SrCoGe (#19) | PBE | cell volume per atom: 22.2 Å^3/atom